[r2SCAN+D3(BJ)] Zn4SSe3 in Amm2: computed widest gap near the Fermi level = 2.002 eV, computed gap between filled and empty levels = 2.002 eV
[HSE03] Mg4LaCu in P-62m, Ag on the Mg site (next to 2 Cu, 2 La and 8 Mg), 1/24 substitution: density of states within about 0.4 eV of the Fermi level = 0.558 states/eV per atom
[HSE06 hybrid DFT] Rb2LiVBr6 in P-3m1, neutral Li self-interstitial, 30 atoms per supercell: net spin moment of the cell = 7 μB, largest spin moment on one atom = 2.317 μB
[HSE06 hybrid DFT] TaW2Mo, (010) surface slab, ≈11-Å-thick layer with the outermost Mo substituted by Ti, indices in the ordered crystal's lattice basis: density of states within about 0.2 eV of the Fermi level = 0.576 states/eV per atom
[DFT-LDA] Cd3HgSe2Te2 in Amm2, Sb on the Te site, 1/8 substitution (remark: doubtful: it includes the strain energy of another functional's geometry): substitution energy = 1.3 eV
[HSE06 hybrid DFT] LuVO4 in C2/c, Re on the Lu site, 1/4 substitution: lattice constant a = 4.925 Å, lattice constant c = 11.10 Å, mean distance from the doped site to its 8 nearest neighbours = 2.262 Å, change in volume per atom = -1.496 %
[HISS] Cd7ZnSeTe7 in Cm, S on the Te site (site 3 of 7), 1/21 substitution: computed widest gap near the Fermi level = 1.595 eV, computed gap between filled and empty levels = 1.595 eV
[GGA-PBEsol] GeSi15 in Pmm2, neutral Si vacancy (site 8 of 11), Si-rich limit, 32-atom supercell: formation energy = 3.4 eV